DFT results

Cu2O (cuprous oxide) [Pn-3m], defect pair of nitrogen at the oxygen position and zinc at the copper position, charge 0, atom: Cu with 1 N at 1.82 Å and 1 O at 1.86 Å, 1.8 Å from the defect | PBEsol ΔSCF on r²SCAN geometries (remark: such values missed their lab check, which had only other elements) | core-level Cu 2p binding-energy shift (relative to the perfect crystal): -0.01 eV